First-principles data

Task: estimate the SOGGA result for LiSnAs in R-3m ((10-10) in-plane biaxial strain of -3%).
Answer: elastic strain energy 11.11 meV per atom and average in-plane stress (tensile positive) -2.752 GPa

Q: What does PBEsol give for ZnCN2 in I-42d (-0.5% strain applied along the [110] axis)?
A: The elastic strain energy is 0.056 meV per atom and the uniaxial stress (+ tensile, − compressive) is -0.273 GPa.

Task: estimate the r²SCAN result for Mg2CdZn3Te6 in P3m1 ((0001) in-plane biaxial strain of +0.8%).
Answer: elastic strain energy 1.023 meV per atom and average in-plane stress (tensile positive) 0.644 GPa

Task: estimate the r²SCAN result for LaTiTaO6 in P-31c ((0001) in-plane biaxial strain of +1%).
Answer: elastic strain energy 2.650 meV per atom and average in-plane stress (tensile positive) 3.119 GPa

Task: estimate the PBEsol+D3 result for wurtzite ZnS in P63mc (+1% biaxial strain in the (10-10) plane).
Answer: elastic strain energy 1.727 meV per atom and average in-plane stress (tensile positive) 1.324 GPa

Task: estimate the GFN1-xTB (tight binding) result for alpha-Sn ((111) in-plane biaxial strain of -1%).
Answer: elastic strain energy 2.248 meV per atom and average in-plane stress (tensile positive) -1.009 GPa

Q: What does PET-MAD-S 1.6 (machine-learned potential) give for Si7C in Pmm2 (-1.6% strain applied along the [100] axis)?
A: The elastic strain energy is 1.989 meV per atom and the uniaxial stress (+ tensile, − compressive) is -2.371 GPa.

Task: estimate the r2SCAN+rVV10 result for Ga2Al2BAs5 in R3m (+1% biaxial strain in the (10-10) plane).
Answer: elastic strain energy 2.246 meV per atom and average in-plane stress (tensile positive) 1.702 GPa

Task: estimate the OFR2 result for RbLiZnS2 in C2/c ((100) in-plane biaxial strain of +1.5%).
Answer: elastic strain energy 2.013 meV per atom and average in-plane stress (tensile positive) 0.864 GPa

Q: What does LDA give for HgCd3O4 in Pmmm (+3% strain applied along the [010] axis)?
A: The elastic strain energy is 3.611 meV per atom and the uniaxial stress (+ tensile, − compressive) is 3.123 GPa.

Task: estimate the r²SCAN result for MgNaAgSnS4 in I-4 (+0.8% strain applied along the [001] axis).
Answer: elastic strain energy 0.089 meV per atom and uniaxial stress (+ tensile, − compressive) 0.144 GPa

Task: estimate the r²SCAN result for B4P3Sb in Amm2 (+1.5% uniaxial deformation along [001], cell otherwise fixed).
Answer: elastic strain energy 2.686 meV per atom and uniaxial stress (+ tensile, − compressive) 4.488 GPa

Task: estimate the MACE-MPA-0 (machine-learned potential) result for orthorhombic PtSi in Pnma (+1% strain applied along the [001] axis).
Answer: elastic strain energy 0.829 meV per atom and uniaxial stress (+ tensile, − compressive) 1.754 GPa

Q: What does PBEsol give for SnGeSi4 in I-4m2 ((001) in-plane biaxial strain of -0.75%)?
A: The elastic strain energy is 1.160 meV per atom and the average in-plane stress (tensile positive) is -1.062 GPa.

Task: estimate the Vashishta (force field) result for wurtzite InP in P63mc (+3% shear strain between [11-20] and [0001]).
Answer: elastic strain energy 2.046 meV per atom and τ 0.810 GPa

Q: What does PET-OMAD-S (machine-learned potential) give for CaSn2S3 in I4/mmm (+0.5% strain applied along the [100] axis)?
A: The elastic strain energy is 0.112 meV per atom and the uniaxial stress (+ tensile, − compressive) is 0.296 GPa.

Task: estimate the LDA result for AgHg2GaTe4 in I-42m ((001) in-plane biaxial strain of +1.2%).
Answer: elastic strain energy 1.227 meV per atom and average in-plane stress (tensile positive) 0.529 GPa

Task: estimate the GFN1-xTB (tight binding) result for GeSi6C in P3m1 ((0001) in-plane biaxial strain of +1%).
Answer: elastic strain energy 2.354 meV per atom and average in-plane stress (tensile positive) 1.957 GPa

Task: estimate the PBEsol result for AlSb in P63/mmc (-1% biaxial strain in the (0001) plane) (remark: doubtful).
Answer: elastic strain energy 0.519 meV per atom

Q: What does r²SCAN give for MgZnSe2 in P3m1 (-3% uniaxial deformation along [0001], cell otherwise fixed)?
A: The elastic strain energy is 7.226 meV per atom and the uniaxial stress (+ tensile, − compressive) is -3.107 GPa.

Task: estimate the PBEsol result for Mg2BeHgZn2Te6 in C2 (under +6.75% shear between [100] and [010]).
Answer: elastic strain energy 9.420 meV per atom and τ 1.526 GPa

Task: estimate the r²SCAN result for emplectite (CuBiS2) (-1.6% strain applied along the [001] axis).
Answer: elastic strain energy 0.943 meV per atom and uniaxial stress (+ tensile, − compressive) -0.850 GPa

Q: What does r²SCAN give for ZnZrF6 in R-3 (-1.6% strain applied along the [0001] axis)?
A: The elastic strain energy is 0.312 meV per atom and the uniaxial stress (+ tensile, − compressive) is -0.301 GPa.

Q: What does vdW-DF3-opt2 give for VFe4AlSi2 in R-3m (-2.25% biaxial strain in the (10-10) plane)?
A: The elastic strain energy is 17.87 meV per atom and the average in-plane stress (tensile positive) is -12.35 GPa.

Q: What does HSE06 give for CuAuSn in I4/mmm (+4.5% strain applied along the [110] axis) (remark: doubtful)?
A: The elastic strain energy is 9.398 meV per atom.

Q: What does r²SCAN give for Hg2Zn2Se3Te in Cm (-1.2% biaxial strain in the (001) plane)?
A: The elastic strain energy is 1.733 meV per atom and the average in-plane stress (tensile positive) is -0.849 GPa.

Task: estimate the PBEsol result for Zn2Ga2O5 in R3m (+3% biaxial strain in the (10-10) plane).
Answer: elastic strain energy 13.36 meV per atom and average in-plane stress (tensile positive) 6.490 GPa

Q: What does LDA give for In3Ga2As5 in R3m (+1.5% biaxial strain in the (0001) plane)?
A: The elastic strain energy is 4.549 meV per atom and the average in-plane stress (tensile positive) is 1.858 GPa.

Task: estimate the LDA result for CNH6F in R3m ((0001) in-plane biaxial strain of +0.5%).
Answer: elastic strain energy 0.038 meV per atom and average in-plane stress (tensile positive) 0.240 GPa

Q: What does MACE-MPA-0 (machine-learned potential) give for zinc-blende HgSe (-1.5% uniaxial deformation along [111], cell otherwise fixed)?
A: The elastic strain energy is 1.467 meV per atom and the uniaxial stress (+ tensile, − compressive) is -1.002 GPa.

Task: estimate the r²SCAN result for β-Ga2O3 in C2/m (-1% strain applied along the [010] axis).
Answer: elastic strain energy 0.953 meV per atom and uniaxial stress (+ tensile, − compressive) -2.918 GPa

Q: What does B1WC give for Hg2GeSiAs4 in I-4 (+1% strain applied along the [001] axis)?
A: The elastic strain energy is 0.371 meV per atom and the uniaxial stress (+ tensile, − compressive) is 0.554 GPa.